First-principles data

Formula  Space group  Case  Method  Remark  Result
Cs₃KW₂S₈  Pbcn, no. 60  (0 1 0) face, against: water  band alignment (HSE06, as a correction to r²SCAN+rVV10)  -  CBM energy above the H⁺/H₂ level at pH 7 (HSE06) 1.55 eV; band-edge overpotential for oxygen evolution χ(O₂) at pH 7 (HSE06) 0.14 eV; min(HER margin, OER margin) at pH = 7 from HSE06 0.14 eV
LiCuSiS₃  Cc, no. 9  (0 1 0) face, against: water  band alignment (HSE06, as a correction to r²SCAN+rVV10)  a learned potential puts a cut that couldn't be used 0.08 J/m² lower  CBM energy above the H⁺/H₂ level at pH 7 (HSE06) 1.10 eV; band-edge overpotential for oxygen evolution χ(O₂) at pH 7 (HSE06) 0.82 eV; lesser of the H₂ and O₂ evolution margins in neutral water at the lowest-energy facet with the HSE06 hybrid functional 0.82 eV
Cs3Li2GeAsP2  P-1  (001) surface, against: water  band alignment (HSE06, as a correction to r²SCAN+rVV10)  -  CBM energy above the H⁺/H₂ level at pH 7 (HSE06) 4.15 eV; band-edge overpotential for oxygen evolution χ(O₂) at pH 7 (HSE06) -3.64 eV; min(HER margin, OER margin) at pH = 7 from HSE06 -3.64 eV
W2Si2SeS7  Pc  (010) surface, against: water  band alignment (HSE06, as a correction to r²SCAN+rVV10)  -  CBM energy above the H⁺/H₂ level at pH 7 (HSE06) 0.60 eV; band-edge overpotential for oxygen evolution χ(O₂) at pH 7 (HSE06) 0.60 eV; lesser of the H₂ and O₂ evolution margins in neutral water at the lowest-energy facet with the HSE06 hybrid functional 0.60 eV
Tl₂YSb₄O₁₂Cl  R-3, no. 148  (0001) face, against: water  band alignment (HSE06, as a correction to r²SCAN+rVV10)  -  CBM energy above the H⁺/H₂ level at pH 7 (HSE06) -0.22 eV; band-edge overpotential for oxygen evolution χ(O₂) at pH 7 (HSE06) 1.23 eV; min(HER margin, OER margin) at pH = 7 from HSE06 -0.22 eV
Tl2Nb4O11  C2/c  (100) surface  band alignment (HSE06, as a correction to r²SCAN+rVV10)  -  CBM energy above the H⁺/H₂ level at pH 7 (HSE06) 1.86 eV; band-edge overpotential for oxygen evolution χ(O₂) at pH 7 (HSE06) 0.05 eV; lesser of the H₂ and O₂ evolution margins in neutral water at the lowest-energy facet with the HSE06 hybrid functional 0.05 eV
SiC  R3m  (11-20) surface  band alignment (HSE06, as a correction to r²SCAN+rVV10)  -  CBM energy above the H⁺/H₂ level at pH 7 (HSE06) 0.62 eV; band-edge overpotential for oxygen evolution χ(O₂) at pH 7 (HSE06) 1.02 eV; lesser of the H₂ and O₂ evolution margins in neutral water at the lowest-energy facet with the HSE06 hybrid functional 0.62 eV
CuMg₂AlSe₄  Pmn2₁, no. 31  (1 1 0) face, against: water  band alignment (HSE06, as a correction to r²SCAN+rVV10)  -  CBM energy above the H⁺/H₂ level at pH 7 (HSE06) 0.69 eV; band-edge overpotential for oxygen evolution χ(O₂) at pH 7 (HSE06) 0.91 eV; lesser of the H₂ and O₂ evolution margins in neutral water at the lowest-energy facet with the HSE06 hybrid functional 0.69 eV
BeZnAsI  Pna2₁, no. 33  (0 1 0) face, against: water  band alignment (HSE06, as a correction to r²SCAN+rVV10)  -  CBM energy above the H⁺/H₂ level at pH 7 (HSE06) 1.16 eV; band-edge overpotential for oxygen evolution χ(O₂) at pH 7 (HSE06) 0.60 eV; lesser of the H₂ and O₂ evolution margins in neutral water at the lowest-energy facet with the HSE06 hybrid functional 0.60 eV
Cs₃TlW₂S₈  Pc, no. 7  (0 1 0) face, against: water  band alignment (HSE06, as a correction to r²SCAN+rVV10)  -  CBM energy above the H⁺/H₂ level at pH 7 (HSE06) 0.80 eV; band-edge overpotential for oxygen evolution χ(O₂) at pH 7 (HSE06) 0.85 eV; lesser of the H₂ and O₂ evolution margins in neutral water at the lowest-energy facet with the HSE06 hybrid functional 0.80 eV
(NH4)2W3(S2)6S  P31m  (10-10) surface, against: water  band alignment (HSE06, as a correction to r²SCAN+rVV10)  -  CBM energy above the H⁺/H₂ level at pH 7 (HSE06) 1.29 eV; band-edge overpotential for oxygen evolution χ(O₂) at pH 7 (HSE06) 0.15 eV; lesser of the H₂ and O₂ evolution margins in neutral water at the lowest-energy facet with the HSE06 hybrid functional 0.15 eV
LiAlTe2  Pna21  (010) surface, against: water  band alignment (HSE06, as a correction to r²SCAN+rVV10)  -  CBM energy above the H⁺/H₂ level at pH 7 (HSE06) 1.03 eV; band-edge overpotential for oxygen evolution χ(O₂) at pH 7 (HSE06) 0.79 eV; lesser of the H₂ and O₂ evolution margins in neutral water at the lowest-energy facet with the HSE06 hybrid functional 0.79 eV